Crystal	Symmetry	Case	Theory	Remark	Isotropic ¹⁷⁷Hf hyperfine coupling a [MHz]	Axial ¹⁷⁷Hf hyperfine coupling b (A∥ = a + 2b) [MHz]
monoclinic HfO2	P21/c	H_i-Nb_Hf, charge +1, spin 1/2, about C1 symmetry, nucleus: Hf with 7 O at 2.04 to 2.24 Å, 3.52 Å from the atom with the most spin	hybrid DFT (HSE06)	hardly checked against measurements for such a metal; the isotropic part lacks core polarization	12.0	0.50
HfZrO4	Pc	W on Hf's site, polar orthorhombic phase, Hf and Zr in alternate (001) planes, charge -2, spin 1, about C1 symmetry, nucleus: Hf with 7 O at 2.06 to 2.24 Å, 3.29 Å from the atom with the most spin	r2SCAN on HSE06 geometries	hardly checked against measurements for such a metal; this charge is never the stable one; the isotropic part lacks core polarization	1.92	0.37